formula; symmetry; case; method; remark; result; observed
In2Ga2Te3S; R3m; -; PBE+D3(BJ); -; "hole mass (harmonic mean over directions) 0.338 m_e; shear modulus (Hill average) 16.10 GPa; Young's modulus (Hill average) 40.41 GPa; elastic constant C11 62.59 GPa; elastic constant C12 22.01 GPa; elastic constant C13 12.98 GPa"; -
MoMn (0 1 0) surface; Cmmm; 10.6 Å thick film; GGA-PBE; doubtful; "density of states within about 0.2 eV of the Fermi level 1.118 states/eV per atom; spin polarisation near the Fermi level 25.81 %; largest spin moment on one atom 2.143 μB"; -
WMo2S6; Cm; sheet, 2 layers; PBE+D3(BJ); -; cleavage energy 0.56 J/m2; -
CaZn2Sb2; P-3m1; In substituting for Zn, 1 in 12; r2SCAN+SOC; doubtful: it includes the strain energy of another functional's geometry; substitution energy 0.77 eV; -
MgZnCd8Se10; Pm; -; HSE06@PBE; -; calculated band gap 1.42 eV; -
full-Heusler TiCo2Sn (1 1 0) surface; -; 6.4 Å thick film; LDA; -; calculated band gap 0.00 eV; -
diamond-cubic Ge; Fd-3m; (001) surface, 8.5 Å film, hydrogen-capped; GGA-PBEsol; -; ionization energy 4.80 eV; -
MgPb (0 0 1) surface; C2/m; 16.1 Å thick film; r2SCAN+rVV10; doubtful: it includes the strain energy of another functional's geometry; surface energy 0.50 J/m2; -
r-BN; R3m; 2D sheet, 1 ML; LDA; -; ionization energy 6.09 eV; -
LaYTa2O8; C2; neutral Y-on-Ta antisite defect (YTa) (site 1 of 2), 24-atom simulation cell; GGA-PBE; -; "calculated widest gap near the Fermi level 4.107 eV; calculated gap between filled and empty levels 0.000 eV"; -
body-centered cubic Au (1 1 0) surface; -; 4.6 Å thick film; GGA-PBEsol; -; "mean distance to the nearest neighbour 2.804 Å; distance between the film's outermost nuclei 2.287 Å; shortest distance between two atoms 2.804 Å"; -
ScCuTe2; P3m1; -; r²SCAN; -; volume 26.0 Å³/atom; -
MoNbAs2; P-3m1; (10-10) surface, 11.5 Å film; GGA-PBEsol; -; surface energy 1.56 J/m2; -
RbFeTe2; C2/c; neutral Rb vacancy, 32-atom cell, from the pure elements; MACE-MPA-0 (machine-learned potential); -; defect formation energy 2.15 eV; -
BaSrHf2O6; I-42m; -; GGA-PBE; -; energy of formation -3.37 eV/atom; -
BiSb3Se2Te4; -; 2D sheet; GGA-PBE; -; ionization energy 5.02 eV; -
Ti2PtNiGe2 (11-20) surface; R3m; 8.1 Å thick film; BLYP; -; electron affinity 3.44 eV; -
Ge4SSe3; -; 2D sheet; GGA-PBEsol; -; electron affinity 3.39 eV; -
Ga2NAs (11-20) surface; P3m1; 3.6 Å thick film; GGA-PBEsol; -; electron affinity 3.29 eV; -
Se8S; P1; -; PBE+D3(BJ); -; "density 5.093 g/cm³; mean distance to the nearest neighbour 2.384 Å; lattice constant a 6.455 Å; lattice constant b 6.489 Å; lattice constant c 6.510 Å; mean distance from Se to its 2 nearest neighbours 2.419 Å"; -
NbVN2; P3m1; (11-20) surface, 7.7 Å film; GGA-PBEsol; -; surface energy 1.66 J/m2; -
MoSTe; -; 2D sheet; HSE; doubtful; electron affinity 4.76 eV; -
LiAgCl2 (1 1 0) surface; P4/mmm; 13.3 Å thick film; HSE06@PBE; -; electron affinity 3.17 eV; -
GeSb2Se4; R-3m; (11-20) surface, 9.7 Å film; GGA-PBEsol; -; density of states within about 0.2 eV of the Fermi level 0.300 states/eV per atom; -
Fe3NiB2 (1 1 0) surface; Fmm2; 5.4 Å thick film; GGA-PBEsol; -; "mean distance to the nearest neighbour 2.041 Å; distance between the film's outermost nuclei 4.614 Å; shortest distance between two atoms 1.955 Å"; -
LaPd2Sb2; P4/nmm; K substituting for La, 1 in 6; r²SCAN; doubtful: it includes the strain energy of another functional's geometry; substitution energy 2.27 eV; -
Zr3GeO8; Cmmm; -; HSE06@PBE; -; "calculated widest gap near the Fermi level 4.206 eV; calculated gap between filled and empty levels 4.206 eV"; -
TaWO4; Cmmm; Br substituting for O (next to 2 Ta and 1 W), 25% Br; r²SCAN; doubtful; "lattice constant a 8.449 Å; lattice constant b 6.890 Å; mean distance from the doped site to its 3 nearest neighbours 2.666 Å"; -
PdPtGeSi (1 0 0) surface; Pmn2_1; 3.6 Å thick film; GGA-PBE; doubtful: it includes the strain energy of another functional's geometry; surface energy 0.96 J/m2; -
Mo2CuAl5; P4/mmm; substitutional Hg on the Al site (HgAl) (next to 6 Al, 2 Cu and 4 Mo), x_Hg = 20%; PW91+SOC; doubtful; density of states within about 0.4 eV of the Fermi level 0.426 states/eV per atom; -
SiO2; Cc; (010) surface, 13.2 Å film; LDA; -; ionization energy 6.88 eV; SiO2 (amorphous): ionisation energy = 9.4 eV
Al2Ga2Te2SeS; -; 2D sheet; PBEsol+D3; doubtful: it includes the strain energy of another functional's geometry; energy of mixing from Ga4Te2SeS and Al4Te2SeS as such sheets 0.009 meV/atom; -